First-principles data

With r²SCAN, we obtain for Y2Ta2GeSi (P4mm) an absorption cross section per unit volume of a small sphere in water from 400 to 700 nm of 12 μm²/μm³ and an absorption cross section per unit volume of a small sphere in water from 700 to 1350 nm of 5.6 μm²/μm³. With r²SCAN, we obtain for PbZnVO4(OH) (Pnma) a hole effective mass along the a axis of 1.6 m0, a hole effective mass along the b axis of 2.7 m0 and a m*<sub>h</sub>,∥c of 3.5 m0. With r2SCAN+rVV10, we obtain for triclinic Ag<sub>3</sub>I<sub>2</sub>Br<sub>2</sub> (#2) a first-neighbor distance r(Ag–Br) of 2.74 Å and a first-neighbor distance r(Ag–I) of 2.82 Å. With r²SCAN, we obtain for cubic In<sub>6</sub>Ge<sub>2</sub>IrO<sub>8</sub> (#225) a bulk modulus −V(∂P/∂V) of 123 GPa. With r²SCAN, we obtain for hexagonal Zn<sub>4</sub>PtRhSi<sub>2</sub> (#187) a first-neighbor distance r(Pt–Si) of 2.36 Å, a first-neighbor distance r(Rh–Si) of 2.36 Å, a first-neighbor distance r(Rh–Zn) of 2.60 Å and a closest Zn–Zn contact distance of 2.68 Å. With r2SCAN+rVV10, we obtain for orthorhombic gallium bismuthide (#69) a Drude plasma energy ħΩ_p of 8.63 eV, a root-mean-square Fermi velocity of 13.3 ×10⁵ m/s, a resistivity–mean free path product (ρλ) of 9.16 ×10⁻¹⁶ Ω m², a smallest intraband plasma frequency of 7.09 eV, an ω<sub>p</sub>,max of 9.33 eV and a ρ<sub>0λ</sub> along the best axis of 7.85 ×10⁻¹⁶ Ω m². With r²SCAN, we obtain for trigonal Sn<sub>2</sub>AuPd<sub>2</sub> (#164) an unscreened Drude ħω_p of 5.38 eV, a lowest principal unscreened plasma frequency of 4.68 eV, a lowest-energy plasmon of 12.29 eV, a plasmonic quality factor −ε<sub>1</sub>/ε<sub>2</sub> at 633 nm of 0.47, a solar absorptance of an opaque sample of 33 % and a daylight transmittance of a 10 nm film of 22 %. With r²SCAN, we obtain for monoclinic Cu<sub>2</sub>Sr (#12) a Sr 4d contribution to N(E<sub>F</sub>) in states per eV per Sr atom of 0.63 and a Cu 3d contribution to N(E<sub>F</sub>) in states per eV per Cu atom of 0.079.